Computed values

Within r2SCAN+rVV10, the reaction Si2H6(g) → Si2H5* + H* (dissociative adsorption) at facing atoms of two dimer rows (bare Si and bare Si) on clean Si(001)-(2×1) surface (2.36 nm² surface cell) (remark: not checked against measurements) is found to have a ΔE_ads before reaction (negative if bound) of -0.63 eV.